DFT results

Ta6NbN7 (Pm), substitutional W on the Ta site (site 2 of 3), 1 in every 12 substituted; PET-MAD-S 1.6 (machine-learned potential); substitution energy E_sub: 2.25 eV